{"formula": "H-terminated 4H-SiC(000-1) (one H per top C atom) after adsorption of 4.1 HF per nm²", "case": "0.98 nm² cell", "xc": "r2SCAN+rVV10", "remark": "a rebuilt layer, which a real surface needn't reach; from a provisional projection; on the hexagonally stacked one of this polytype's two terraces", "mean pre-modification ICOHP of the unbroken back bonds to C for a lifted surface Si atom that binds 3 added F [eV]": -7.27, "ICOHP_avg of retained Si–C back bonds following the modification step (lifted surface Si coordinated by 3 introduced F) [eV]": -8.05}